Mg2AgZnGa (P21/m, #11)
functional: r2SCAN meta-GGA
unscreened plasma energy of free electrons: 5.76 eV
least unscreened plasma energy over polarisations: 4.80 eV
lowest plasmon: 11.70 eV
plasmonic quality −ε1/ε2 at 633 nm: 0.56
sunlight absorbed by an opaque piece: 26 %
daylight through a 10 nm film: 14 %

ErCu4Au (F-43m)
functional: r2SCAN meta-GGA
unscreened plasma energy of free electrons: 3.80 eV
lowest plasmon: 10.24 eV
sunlight absorbed by an opaque piece: 38 %
daylight through a 10 nm film: 25 %
mean interband ε2 from 800 to 2500 nm: 37

Ca5Pd6Ag (Immm, #71)
functional: r2SCAN meta-GGA
unscreened plasma energy of free electrons: 4.52 eV
least unscreened plasma energy over polarisations: 4.31 eV
lowest plasmon: 9.54 eV
plasmonic quality −ε1/ε2 at 633 nm: 0.81
sunlight absorbed by an opaque piece: 34 %
daylight through a 10 nm film: 48 %

LaSbTe (I4/mmm, #139)
functional: r2SCAN+rVV10
unscreened plasma energy of free electrons: 4.57 eV
least unscreened plasma energy over polarisations: 1.46 eV
lowest plasmon: 14.83 eV
sunlight absorbed by an opaque piece: 53 %
daylight through a 10 nm film: 57 %
width of hyperbolic range: 1.07 eV

CuSe2 (Pa-3, #205)
functional: r2SCAN meta-GGA
unscreened plasma energy of free electrons: 3.80 eV
lowest plasmon: 20.30 eV
sunlight absorbed by an opaque piece: 56 %
daylight through a 10 nm film: 45 %
mean interband ε2 from 800 to 2500 nm: 14
expt.: CuSe2 (phase not stated): plasma energy = 5.4 eV (approximate, free-carrier part with interband transitions removed, reflectivity Drude-oscillator fit)

IrPt3 (P4/nmm, #129)
functional: r2SCAN meta-GGA
unscreened plasma energy of free electrons: 6.82 eV
least unscreened plasma energy over polarisations: 5.88 eV
plasmonic quality −ε1/ε2 at 633 nm: 1.1
sunlight absorbed by an opaque piece: 19 %
daylight through a 10 nm film: 15 %
width of hyperbolic range: 0.00 eV

TiCo6Si6 (P6/mmm, #191)
functional: r2SCAN meta-GGA
unscreened plasma energy of free electrons: 3.39 eV
least unscreened plasma energy over polarisations: 2.14 eV
lowest plasmon: 20.95 eV
sunlight absorbed by an opaque piece: 47 %
daylight through a 10 nm film: 35 %
width of hyperbolic range: 0.19 eV

La2IrAgAu (P4/nmm)
functional: r2SCAN meta-GGA
unscreened plasma energy of free electrons: 3.84 eV
least unscreened plasma energy over polarisations: 2.73 eV
lowest plasmon: 10.78 eV
plasmonic quality −ε1/ε2 at 633 nm: 0.33
sunlight absorbed by an opaque piece: 44 %
daylight through a 10 nm film: 32 %

TiRhPtSn (I-4m2, #119)
functional: r2SCAN meta-GGA
unscreened plasma energy of free electrons: 2.88 eV
least unscreened plasma energy over polarisations: 2.71 eV
lowest plasmon: 13.47 eV
sunlight absorbed by an opaque piece: 47 %
daylight through a 10 nm film: 18 %
width of hyperbolic range: 0.00 eV

AgGe2Te4 (P-42m, #111)
functional: r2SCAN+rVV10
unscreened plasma energy of free electrons: 2.96 eV
least unscreened plasma energy over polarisations: 2.74 eV
lowest plasmon: 0.85 eV
width of clear window above plasmon: 0.00 eV
sunlight absorbed by an opaque piece: 65 %
daylight through a 10 nm film: 45 %

SrMgAg4In2 (R-3m, #166)
functional: r2SCAN meta-GGA
unscreened plasma energy of free electrons: 5.98 eV
least unscreened plasma energy over polarisations: 4.75 eV
lowest plasmon: 8.18 eV
plasmonic quality −ε1/ε2 at 633 nm: 0.98
sunlight absorbed by an opaque piece: 27 %
daylight through a 10 nm film: 33 %

CrRu3Si2 (P4/mmm, #123)
functional: r2SCAN meta-GGA
unscreened plasma energy of free electrons: 4.20 eV
least unscreened plasma energy over polarisations: 2.77 eV
lowest plasmon: 21.05 eV
sunlight absorbed by an opaque piece: 46 %
daylight through a 10 nm film: 18 %
width of hyperbolic range: 0.00 eV

LiRhSn4 (I4/mcm, #140)
functional: r2SCAN meta-GGA
unscreened plasma energy of free electrons: 3.37 eV
least unscreened plasma energy over polarisations: 2.30 eV
lowest plasmon: 14.48 eV
plasmonic quality −ε1/ε2 at 633 nm: 0.16
sunlight absorbed by an opaque piece: 37 %
daylight through a 10 nm film: 17 %

BaPtAs (P213)
functional: r2SCAN+rVV10
unscreened plasma energy of free electrons: 1.56 eV
lowest plasmon: 11.74 eV
sunlight absorbed by an opaque piece: 57 %
daylight through a 10 nm film: 34 %
mean interband ε2 from 800 to 2500 nm: 22

Rh2GaSn (P4/mmm)
functional: r2SCAN meta-GGA
unscreened plasma energy of free electrons: 4.71 eV
least unscreened plasma energy over polarisations: 3.96 eV
lowest plasmon: 17.60 eV
sunlight absorbed by an opaque piece: 42 %
daylight through a 10 nm film: 24 %
width of hyperbolic range: 0.00 eV

Sc2CuAl (P4/mmm)
functional: r2SCAN meta-GGA
unscreened plasma energy of free electrons: 4.10 eV
lowest plasmon: 13.80 eV
plasmonic quality −ε1/ε2 at 633 nm: 0.05
sunlight absorbed by an opaque piece: 46 %
daylight through a 10 nm film: 27 %
width of hyperbolic range: 0.00 eV

Mg6Rh2Cu (P-3m1, #164)
functional: r2SCAN meta-GGA
unscreened plasma energy of free electrons: 5.45 eV
least unscreened plasma energy over polarisations: 5.11 eV
lowest plasmon: 12.84 eV
plasmonic quality −ε1/ε2 at 633 nm: 0.31
sunlight absorbed by an opaque piece: 33 %
daylight through a 10 nm film: 32 %

ZnGa2Al (P4/mmm, #123)
functional: r2SCAN meta-GGA
unscreened plasma energy of free electrons: 11.94 eV
least unscreened plasma energy over polarisations: 11.52 eV
lowest plasmon: 14.27 eV
plasmonic quality −ε1/ε2 at 633 nm: 2.2
sunlight absorbed by an opaque piece: 9 %
daylight through a 10 nm film: 8 %

MgZrMn4 (F-43m)
functional: r2SCAN meta-GGA
unscreened plasma energy of free electrons: 1.94 eV
lowest plasmon: 14.75 eV
plasmonic quality −ε1/ε2 at 633 nm: 0.31
sunlight absorbed by an opaque piece: 39 %
daylight through a 10 nm film: 24 %
mean interband ε2 from 800 to 2500 nm: 48

LaYPdCu (F-43m, #216)
functional: r2SCAN meta-GGA
unscreened plasma energy of free electrons: 4.71 eV
lowest plasmon: 11.38 eV
sunlight absorbed by an opaque piece: 42 %
daylight through a 10 nm film: 37 %
mean interband ε2 from 800 to 2500 nm: 23

ZrTi2W (P4/mmm, #123)
functional: r2SCAN meta-GGA
unscreened plasma energy of free electrons: 4.95 eV
least unscreened plasma energy over polarisations: 4.04 eV
lowest plasmon: 18.66 eV
plasmonic quality −ε1/ε2 at 633 nm: 0.15
sunlight absorbed by an opaque piece: 39 %
daylight through a 10 nm film: 23 %

Ca6Mg5Ga (Immm)
functional: r2SCAN meta-GGA
unscreened plasma energy of free electrons: 4.31 eV
least unscreened plasma energy over polarisations: 4.09 eV
lowest plasmon: 10.10 eV
plasmonic quality −ε1/ε2 at 633 nm: 0.60
sunlight absorbed by an opaque piece: 32 %
daylight through a 10 nm film: 38 %

ZnIn (P63/mmc)
functional: r2SCAN meta-GGA
unscreened plasma energy of free electrons: 8.36 eV
least unscreened plasma energy over polarisations: 8.19 eV
lowest plasmon: 11.41 eV
plasmonic quality −ε1/ε2 at 633 nm: 1.8
sunlight absorbed by an opaque piece: 16 %
daylight through a 10 nm film: 14 %

Sr2Pd3AgSn4 (P-4m2)
functional: r2SCAN meta-GGA
unscreened plasma energy of free electrons: 4.92 eV
least unscreened plasma energy over polarisations: 3.62 eV
lowest plasmon: 11.62 eV
plasmonic quality −ε1/ε2 at 633 nm: 1.2
sunlight absorbed by an opaque piece: 33 %
daylight through a 10 nm film: 46 %